Cu2FeGaTe4 [I-42m] by r²SCAN+rVV10 => energy of formation -0.17 eV per atom
Bi1 O4 Pt3 [Pm-3n] by GGA-PBEsol => energy of formation -0.43 eV per atom
O3 Tl2 [R-3] by r2SCAN meta-GGA => energy of formation -0.74 eV per atom [measured: O3 Tl2 (Ia-3): formation enthalpy = -93.3 kcal/mol (298 K)]
CeFeInCl6 [P42nm] by r²SCAN+U => energy of formation -1.73 eV per atom
Al1 Ge2 Ni1 [Pnma] by r2SCAN meta-GGA => energy of formation 0.03 eV per atom
Bi2 Ni2 O5 [P2_1/c] by r²SCAN+U+rVV10 => energy of formation -1.22 eV per atom
Nd1 O5 Tb2 [R-3m] by r2SCAN meta-GGA => energy of formation -3.41 eV per atom
Ge1 Rh2 Sn6 [P-3m1] by r2SCAN meta-GGA => energy of formation -0.25 eV per atom